{"compound": "HgSe", "space_group": "R3m", "system": "P substituting for Se, -1.2% (111) epitaxial strain, dopant fraction 1/16", "method": "r²SCAN+D3(BJ)-ATM", "substitution energy E_sub [eV]": 1.18}